TaRu5Si4 (#123); HSEsol (remark: without LO-TO splitting); top optical phonon 478 cm⁻¹
ordered CaS0.2Te0.8 (#119); r2SCAN; energy of formation -1.76 eV per atom
Cd3Mg2SeTe4 (I-4m2), at 4 GPa; PBEsol (remark: without LO-TO splitting); top optical phonon 302 cm⁻¹
ordered Sc0.5In0.125Al0.375N (#160); PBEsol; elastic constant C13 94.18 GPa; elastic constant C33 488.9 GPa; elastic constant C44 146.4 GPa; Poisson's ratio (Hill average) 0.217; longitudinal speed of sound in a polycrystal 9.313 km/s; transverse speed of sound in a polycrystal 5.598 km/s
SrAgZn2In (#44); MACE-MPA-0 (machine-learned potential); volume 23.5 Å³ per atom
ordered Y2P0.5As0.5Bi (#10); vdW-DF-cx; density of states within about 0.2 eV of the Fermi level 0.177 states/eV per atom
ScAl4P5 (#82); PBEsol; lowest optical phonon at the zone centre (negative if imaginary) 123.7 cm⁻¹; mean electronic relative permittivity 8.870; long-wavelength refractive index (mean over directions) 2.978
SrYAg2 (P4/mmm); PET-OMAD-S (machine-learned potential); shear modulus (Hill average) 21.47 GPa; Young's modulus (Hill average) 55.52 GPa; elastic constant C11 68.87 GPa; elastic constant C12 34.82 GPa; elastic constant C13 29.65 GPa; elastic constant C33 76.21 GPa
La2RuCuZn4 (#38); PET-MAD-S 1.6 (machine-learned potential); shear modulus (Hill average) 22.81 GPa; Young's modulus (Hill average) 62.07 GPa; Poisson's ratio (Hill average) 0.360; longitudinal speed of sound in a polycrystal 3.715 km/s; transverse speed of sound in a polycrystal 1.735 km/s; elastic Debye temperature 216.9 K
In3AuP4 (#121); PBEsol (remark: doubtful: the cell is unstable against strain in DFT); elastic constant C11 64.31 GPa; elastic constant C12 80.26 GPa; elastic constant C13 64.67 GPa; elastic constant C33 95.27 GPa; elastic constant C44 23.06 GPa
copper(II) aluminate spinel; r2SCAN (remark: doubtful: the cell's symmetry or starting geometry may have kept it from a lower structure); energy of formation -2.50 eV per atom [experiment: formation enthalpy -1823 kJ/mol, or -2.6984 eV/atom (298 K)]
K2YBiS4 (#10), +1.5% uniaxial strain along [100]; PBEsol; volume 26.0 Å³ per atom
MnFeSi4 (#123); LAK; density of states within about 0.4 eV of the Fermi level 0.343 states/eV per atom; spin polarisation near the Fermi level -13.28 %; largest spin moment on one atom 0.875 μB
YRhCoP2 (#119), on the lattice of CaRhCoP2; LDA; density of states within about 0.2 eV of the Fermi level 0.674 states/eV per atom; largest spin moment on one atom 0.000 μB
antiperovskite Sc3SnC; LAK; volume 19.1 Å³ per atom
RhCu2Al3 (#164); mBEEF; density of states within about 0.2 eV of the Fermi level 0.222 states/eV per atom